Simulation summary

We ran PBEsol on the (100) surface of HfTa2Ge2 (P4/mbm) (10.4 Å film) and found that its surface energy σ is 2.48 J m-2.